A neutral Cr vacancy in Mn2Cr3FeO8 (R-3m) (28-atom cell, from the pure elements) was studied in HSE06 (remark: doubtful: it includes the strain energy of another functional's geometry), where its formation energy equals 9.03 eV.
Within HSE06+D3, an ultrathin sheet of RhBiBr6 (C2) (2L) is found to have a calculated band gap of 2.64 eV.
Within r2SCAN, the (001) surface of V3CrMn (Cmcm) (8.1 Å film) is found to have a density of states within about 0.2 eV of the Fermi level of 0.834 states/eV per atom.
the Fe5O8(100) surface (C2/m) (t_film = 14.3 Å) was studied in HSE06 (remark: doubtful: the run may have ended in a false, metastable or unconverged electronic or spin state), where its electron affinity equals 3.40 eV.
PbZnPt3Sb (Amm2) was studied in HSE12+SOC, where its density of states within about 0.4 eV of the Fermi level equals 0.266 states/eV per atom and its energy of mixing from Pt3ZnSb2 and Pt3ZnPb2 in the Cmcm structure equals -0.059 meV/atom.
Within PBEsol, MnTi2Ba3O9 (P-3m1) is found to have a mean electron effective mass of 0.61 electron masses.
Al4NiRh2Ru (P4mm) was studied in HSE06 (remark: doubtful: it includes the strain energy of another functional's geometry), where its formation energy equals -1.11 eV per atom.
Within HSE06, In7N2PAs4 (Imm2) is found to have a calculated gap between filled and empty levels of 0.000 eV.
Within r2SCAN+rVV10, a neutral Fe vacancy (site 3 of 3) in Fe2Ge3 (P-4c2) (cell size N_atoms = 40) is found to have a calculated gap between filled and empty levels of 0.136 eV.
Within PBEsol, Nb3B2 (P4/mbm) is found to have a density of states within about 0.4 eV of the Fermi level of 0.310 states/eV per atom.
Within LDA, Hf5Si3 (P-31m) is found to have a density of states within about 0.4 eV of the Fermi level of 0.495 states/eV per atom.
Within HISS, the Sc4CS3(100) surface (I4/mmm) (t_film = 5.0 Å) is found to have a density of states within about 0.2 eV of the Fermi level of 0.351 states/eV per atom.
Within MS-B86bl, a neutral Cu vacancy in ScHf2NiCu2Al3 (Amm2) (36-atom cell, from the pure elements) (remark: doubtful: it includes the strain energy of another functional's geometry) is found to have a formation energy of 1.76 eV.
Within PET-OMat-S (machine-learned potential), a neutral Cu vacancy in FeB-type CuY (Pnma) (supercell of 32 atoms, under copper-rich conditions) is found to have a formation energy of 1.03 eV.
An ultrathin sheet of ZnSn4MgO6 (Cm) (2L) was studied in rVV10, where its mean electron effective mass equals 1.07 electron masses.
Within PET-MAD-S 1.6 (machine-learned potential), a neutral Cu vacancy (6-fold site) in Cu6YGe2 (P4/mmm) (36 atoms per supercell, pure elements as reference) is found to have a formation energy of 0.76 eV.